Simulation summary

Task: estimate the r²SCAN result for Li5AlSe4 in P21/m.
Answer: mass density 3.23 g cm⁻³, energy above the convex hull of competing phases 8 meV atom⁻¹ and cohesive energy per atom 3.51 eV/atom

Task: estimate the r²SCAN result for BaTiRh in P4/nmm.
Answer: net magnetic moment μ 0.00 μB/atom

Q: What does r²SCAN give for LaMgSi in I4/mmm?
A: The calculated band gap Eg is 0.00 eV.

Q: What does r2SCAN+rVV10 give for rock-salt ZrN in Fm3̄m?
A: The net magnetic moment μ is 0.00 μB/atom.

Task: estimate the DD-r2SCANH with spin-orbit coupling result for NaLuO₂ in R3̄m.
Answer: DD-r²SCANH direct–fundamental gap difference Eg,dir − Eg 0.00 eV

Task: estimate the VASP (PBE+U) result for Li–O in 30 nm of Ga20In16N36.
Answer: electron-capture barrier energy 0.139 eV and log₁₀ of the SRH-limited carrier lifetime -7.78 s

Q: What does r²SCAN give for ordered Ga₁.₁₂₅Al₀.₈₇₅O₃ in R3?
A: The shallow-donor binding energy in the hydrogenic effective-mass approximation is 39.56 meV, the hydrogenic donor radius is 14.8 angstrom and the static relative permittivity εr screening a point charge is 12.2.

Q: What does r²SCAN give for Si: the Si(001) surface with 1 C, 3 O and 2 H added, structure 1b7bcd?
A: The E − E_initial is -0.79 eV.

Task: estimate the r2SCAN+rVV10 result for PaC in P6₃/mmc.
Answer: mass density 10.69 g cm⁻³, energy above the convex hull of competing phases 400 meV atom⁻¹, cohesive energy per atom 7.47 eV/atom and total density of states (TDOS) at EF 1.13 per eV per atom

Task: estimate the r2SCAN+D4 result for CuAlTeSe in I212121.
Answer: mass density 5.11 g cm⁻³ and energy above the convex hull of competing phases 26 meV atom⁻¹

Q: What does VASP (PBEsol with hybrid band edges) give for 4H-SiC:Al ([Al] = 10^20.2 cm⁻³, growth temperature 2100 °C, anion share 1)?
A: The log10 of the hole concentration in cm⁻³ is 17.81 and the supersaturation Δμ is -0.0284 eV.

Q: What does r2SCAN, with faces that PET-OMat relaxed and DFT didn't give for RbBiCo2O6 in R-3?
A: The E_form (5 nm NP, MLFF-only slab relaxation) is -1.251 eV/atom.

Task: estimate the r²SCAN result for NaNbB2O6 in Cc.
Answer: stabilization energy due to electron self-trapping 0.71 eV, electron polaron level depth (E_CBM − ε_pol) 1.76 eV and depth of the small electron polaron state localised on niobium 1.76 eV

Task: estimate the r²SCAN result for GdPd₂Cu₃ in Imm2.
Answer: V/N 15.8 Å³ per atom

Q: What does r2SCAN+rVV10 give for CsSiN2H in Cmce?
A: The formation energy is -0.83 eV/atom.

Q: What does r²SCAN give for LaPdP in P6₃/mmc?
A: The net magnetic moment μ is 0.00 μB/atom.